DFT results

Q: What does ωB97M-V//ωB97X-D3(BJ) give for gaseous SnHI (name: hydridoiodotin) (remark: not checked against measurements)?
A: The vertical ionization potential is 8.83 eV, the adiabatic IE is 8.69 eV and the adiabatic EA is 1.60 eV.

Task: estimate the PBE0-D3(BJ)//ωB97X-D3(BJ) result for gaseous TiOF2 (name: difluorooxotitanium) (remark: not checked against measurements).
Answer: vertical ionization potential 12.24 eV, adiabatic IE 11.35 eV, vertical electron affinity 1.64 eV, adiabatic EA 1.88 eV and VDE of the anion 2.24 eV

Task: estimate the r2SCAN-D4//ωB97X-D3(BJ) result for gaseous LuH2 (name: lutetium dihydride) (remark: not checked against measurements).
Answer: vertical ionization potential 6.62 eV, adiabatic IE 6.51 eV, vertical electron affinity 0.77 eV, adiabatic EA 0.81 eV and VDE of the anion 0.89 eV

Q: What does r2SCAN-D4//ωB97X-D3(BJ) give for gaseous SnF(OH)3 (name: fluorotrihydroxotin) (remark: not checked against measurements)?
A: The vertical ionization potential is 11.17 eV, the adiabatic IE is 10.67 eV, the vertical electron affinity is 0.54 eV, the adiabatic EA is 1.52 eV and the VDE of the anion is 2.97 eV.

Task: estimate the PBE0-D3(BJ)//ωB97X-D3(BJ) result for gaseous WFCl3 (name: trichlorofluorotungsten) (remark: not checked against measurements).
Answer: vertical ionization potential 8.49 eV, adiabatic IE 8.17 eV, vertical electron affinity 1.34 eV, adiabatic EA 2.19 eV and VDE of the anion 3.37 eV

Q: What does ωB97M-V//ωB97X-D3(BJ) give for gaseous Mg(vinyl)2 (name: divinylmagnesium) (remark: not checked against measurements)?
A: The vertical ionization potential is 8.95 eV, the adiabatic IE is 8.44 eV, the adiabatic EA is 0.16 eV and the VDE of the anion is 0.70 eV.

Q: What does ωB97M-V//ωB97X-D3(BJ) give for gaseous SiCl2(OH)2 (name: dichlorodihydroxysilane) (remark: not checked against measurements)?
A: The vertical ionization potential is 11.69 eV, the adiabatic IE is 11.00 eV, the adiabatic EA is 0.09 eV and the VDE of the anion is 2.74 eV.

Q: What does B2GP-PLYP-D3(BJ)//ωB97X-D3(BJ) give for gaseous SiI(NMe2) (name: (dimethylamido)iodosilicon) (remark: not checked against measurements)?
A: The vertical ionization potential is 8.46 eV, the adiabatic IE is 8.11 eV, the vertical electron affinity is 0.08 eV, the adiabatic EA is 0.64 eV and the VDE of the anion is 1.42 eV.

Q: What does r2SCAN-D4//ωB97X-D3(BJ) give for gaseous PhOMe (name: anisole) (remark: this method's mean absolute error is over its lab check's limit)?
A: The vertical ionization potential is 8.15 eV.

Task: estimate the PBE0-D3(BJ)//ωB97X-D3(BJ) result for gaseous Mo(PF3)4 (name: tetrakis(trifluorophosphine)molybdenum) (remark: not checked against measurements).
Answer: vertical ionization potential 8.89 eV, adiabatic IE 8.19 eV, vertical electron affinity 1.90 eV, adiabatic EA 2.32 eV and VDE of the anion 2.80 eV

Q: What does B2GP-PLYP-D3(BJ)//ωB97X-D3(BJ) give for gaseous IrOBr (name: bromooxoiridium) (remark: not checked against measurements)?
A: The vertical ionization potential is 9.76 eV and the vertical electron affinity is 2.23 eV.

Q: What does PBE0-D3(BJ)//ωB97X-D3(BJ) give for gaseous AsH2(NEt2) (name: (diethylamino)arsine) (remark: not checked against measurements)?
A: The vertical ionization potential is 8.07 eV.

Task: estimate the PBE0-D3(BJ)//ωB97X-D3(BJ) result for gaseous Hf(MeCp)(NMe2) (name: (dimethylamido)(methylcyclopentadienyl)hafnium) (remark: not checked against measurements; a ground state's spin is unsure).
Answer: vertical ionization potential 5.94 eV, adiabatic IE with rearrangement upon ionization 5.26 eV, vertical electron affinity 0.27 eV and adiabatic EA 0.32 eV

Q: What does ωB97M-V//ωB97X-D3(BJ) give for gaseous Ti(NH2)(NMe2)2 (name: amidobis(dimethylamido)titanium) (remark: not checked against measurements)?
A: The vertical ionization potential is 6.12 eV and the adiabatic IE is 5.94 eV.

Task: estimate the CCSD(T)//ωB97X-D3(BJ) result for gaseous ZnI (name: zinc monoiodide) (remark: not checked against measurements).
Answer: vertical ionization potential 8.28 eV, adiabatic IE 8.25 eV and adiabatic EA 2.32 eV

Q: What does B2GP-PLYP-D3(BJ)//ωB97X-D3(BJ) give for gaseous WCl5(SMe) (name: pentachloro(methanethiolato)tungsten) (remark: not checked against measurements)?
A: The vertical ionization potential is 9.53 eV, the adiabatic IE with rearrangement upon ionization is 8.92 eV, the vertical electron affinity is 3.40 eV, the adiabatic EA is 3.72 eV and the VDE of the anion is 3.78 eV.